First-principles data

V_O defect in the interface region of a-SiO2 on a-InGaZnO4, interface model 2 (1.8 Å into the amorphous SiO2 from interface 1, total charge 0, reaction: Si-Si + HCl → Si-Cl + H-Si) was studied in r2SCAN+rVV10 + transition-state theory with a kT/h prefactor (remark: one path at one site in one model; may include a change elsewhere in the stack; not checked against measurements), where its base-10 logarithm of the zero-point-corrected forward rate in s⁻¹ at 125 °C equals 9.5, its base-10 logarithm of the zero-point-corrected forward rate in s⁻¹ at 400 °C equals 11.1, its log10 of the ZPE-corrected reverse rate constant in s⁻¹ at 125 °C equals -31.0 and its log10 of the ZPE-corrected reverse rate constant in s⁻¹ at 400 °C equals -12.8.
an isolated Kr⁰–Ba⁰ atom pair (lowest-energy electronic solution found) was studied in scalar-relativistic r2SCAN, where its E(next) − E(lowest) for the electron configurations found at R = 1.1 Å equals 0.14 eV, its E(next) − E(lowest) for the electron configurations found at R = 1.2 Å equals 0.44 eV, its E(next) − E(lowest) for the electron configurations found at R = 1.3 Å equals 0.29 eV, its E(next) − E(lowest) for the electron configurations found at R = 1.4 Å equals 0.31 eV, its E(next) − E(lowest) for the electron configurations found at R = 1.5 Å equals 0.51 eV and its E(next) − E(lowest) for the electron configurations found at R = 1.6 Å equals 0.02 eV.